[GGA-PBEsol] monoclinic (P21/c) Hf0.5Zr0.5O2, clamped to the polar phase's (101) plane at +3% biaxial strain, in its own lowest orientation, one quasi-random Hf16Zr16O64 cell (remark: not checked against measurements): ⟨ε^S⟩, static relative permittivity = 19.6, static permittivity normal to the film (at fixed strain, with its long axis at about 45° to the film's normal, its twofold axis in the film's plane and the normal within its obtuse angle) = 20.9, mean electronic dielectric constant = 5.26, lowest principal static dielectric constant at constant strain = 16.3, intermediate principal clamped static permittivity ε^S = 20.1, largest principal low-frequency dielectric constant, clamped (fixed strain) = 22.4
[GGA-PBEsol] perovskite compound KNbO₃, (001) film at -1% biaxial strain, space group Cm, pseudocubic axes a ≤ b, single domain at 0 K and fixed strain (remark: the same calculation in r2SCAN+rVV10 missed its lab check; functionals give different space groups; the cell is polar, so this may be a frozen ferroelectric's response): ⟨εs⟩ = 102, static dielectric constant εs normal to the film plane = 21.6, a-axis static dielectric constant = 142, static κ along the b axis = 142, c-axis static dielectric constant = 21.6
[GGA-PBEsol] magnesium-doped Hf₀.₅Zr₀.₅O₂ in the polar Pca2_1 phase, Mg on 6.25% of cation sites with compensating V_O on 3.12% of O sites, (111)-oriented film at +2% biaxial strain, single Hf₁₅Zr₁₅Mg₂O₆₂ special quasirandom structure (remark: not checked against measurements): ⟨ε^S⟩, static relative permittivity = 27.5, static dielectric constant normal to the film at fixed strain = 27.2, mean electronic dielectric constant = 5.16, ε11^S (static, a = long axis) = 23.0, ε22(0), electronic plus ionic, at fixed strain = 29.0, polar-axis (c) static dielectric constant, strain-clamped = 30.6
[r²SCAN+rVV10 with PBEsol's Born charges and ε∞] (Al, F) co-substituted perovskite BaTiO₃ (1 Al on Ti sites and 1 F on O sites per 8 formula units), lowest-energy ordering found, stress-free Cm structure, pseudocubic setting with a ≤ b ≤ c, clamped single-domain response at 0 K (remark: this method missed its lab check; functionals disagree over twofold along one direction; the cell is polar, so this may be a frozen ferroelectric's response): ⟨εs⟩ = 106, a-axis static dielectric constant = 145, static κ along the b axis = 145, c-axis static dielectric constant = 27.3
[GGA-PBEsol] rutile-phase TiO₂, (111)-oriented film with 50% of the coherent strain on MoO₂, C2/c symmetry, axes of the ideal rutile cell, a ≤ b, monodomain at 0 K and fixed strain (remark: the same calculation in r2SCAN+rVV10 missed its lab check; undoped rutile TiO2 comes out much too soft): ⟨εs⟩ = 199, static dielectric constant εs normal to the film plane = 232, a-axis static dielectric constant = 128, static κ along the b axis = 128, c-axis static dielectric constant = 341
[r²SCAN] HfO₂:In,Nb (6.25 and 6.25 cat%, respectively) in the monoclinic P21/c phase, fully relaxed Hf₂₈In₂Nb₂O₆₄ supercell, one special quasi-random structure: ⟨ε^S⟩, static relative permittivity = 18.7, lowest principal static dielectric constant at constant strain = 15.2, intermediate principal clamped static permittivity ε^S = 19.6, largest principal low-frequency dielectric constant, clamped (fixed strain) = 21.2
[GGA-PBEsol] monoclinic (P21/c) ZrO2, clamped to the polar phase's (111) plane at 0% biaxial strain, in its own lowest orientation (remark: not checked against measurements; the monoclinic phase is strongly distorted): ⟨ε^S⟩, static relative permittivity = 26.3, strain-clamped static permittivity along the film normal, long axis at ~55° and twofold axis at ~55° to the normal, normal within its acute angle = 23.2, mean electronic dielectric constant = 5.30, lowest principal static dielectric constant at constant strain = 17.9, intermediate principal clamped static permittivity ε^S = 25.1, largest principal low-frequency dielectric constant, clamped (fixed strain) = 35.8
[r²SCAN+rVV10 with PBEsol's Born charges and ε∞] Ti-site co-substituted BaTiO₃ perovskite (1 Sc + 1 Ta, 8-f.u. cell), lowest-energy ordering found, stress-free Cm structure, pseudocubic setting with a ≤ b ≤ c, clamped single-domain response at 0 K (remark: this method missed its lab check; the cell is polar, so this may be a frozen ferroelectric's response): ⟨εs⟩ = 52.2, a-axis static dielectric constant = 63.6, static κ along the b axis = 63.6, c-axis static dielectric constant = 29.2
[r²SCAN+rVV10] charge-compensated Bi-doped tetragonal Hf₀.₅Zr₀.₅O₂ (P42/nmc) with Bi on 12.5% of cation sites and vacancies on 3.12% of O sites, fully relaxed Hf₁₄Zr₁₄Bi₄O₆₂ supercell, one special quasi-random structure (remark: this method missed its lab check; the tetragonal cell is distorted, and is tetragonal only on average): ⟨ε^S⟩, static relative permittivity = 37.3, lowest principal static dielectric constant at constant strain = 23.3, intermediate principal clamped static permittivity ε^S = 37.5, largest principal low-frequency dielectric constant, clamped (fixed strain) = 51.3
[GGA-PBEsol] tetragonal (P42/nmc) ZrO2 with Te on 6.25% of the cation sites, stress-free, one quasi-random Zr30Te2O64 cell (remark: the same calculation in r2SCAN+rVV10 missed its lab check): ⟨ε^S⟩, static relative permittivity = 55.7, lowest principal static dielectric constant at constant strain = 22.4, intermediate principal clamped static permittivity ε^S = 68.8, largest principal low-frequency dielectric constant, clamped (fixed strain) = 75.8
[r²SCAN+rVV10 with PBEsol's Born charges and ε∞] anatase TiO2 with 2 Al for Ti and 1 O vacancy in 8 formula units, one quasi-random cell, stress-free, space group P-1, the ideal anatase cell's axes a ≤ b, single domain at 0 K and fixed strain (remark: this method missed its lab check; the anatase cell is partly reconstructed): ⟨εs⟩ = 18.4, a-axis static dielectric constant = 15.7, static κ along the b axis = 21.1, c-axis static dielectric constant = 18.2
[GGA-PBEsol] magnesium-doped HfO₂ in the polar Pca2_1 phase, Mg on 3.12% of cation sites with compensating V_O on 1.56% of O sites, fully relaxed Hf₃₁MgO₆₃ supercell, one special quasi-random structure: ⟨ε^S⟩, static relative permittivity = 22.0, ε11^S (static, a = long axis) = 19.6, ε22(0), electronic plus ionic, at fixed strain = 23.9, polar-axis (c) static dielectric constant, strain-clamped = 22.6